Simulation summary

## spinel Co3S4
r²SCAN results
net magnetization: 0.00 μB/atom

## FeRh4Zn3 [Pmmm]
r²SCAN results
net magnetization: 0.00 μB/atom

## PtLa4N2 [No. 63]
r²SCAN results
net magnetization: 0.06 μB/atom

## CuMn2P2O8 [No. 2]
r2SCAN+U results
net magnetization: 0.69 μB/atom

## NiZnGe2O6 [No. 14]
r2SCAN+U results
net magnetization: 0.00 μB/atom

## MnCe2Li3S6 [No. 12]
r²SCAN results
net magnetization: 0.50 μB/atom

## AlCu5La12 [No. 71]
r²SCAN results
net magnetization: 0.00 μB/atom

## SnAl2GaSe6 [No. 15]
r2SCAN+rVV10 results
net magnetization: 0.00 μB/atom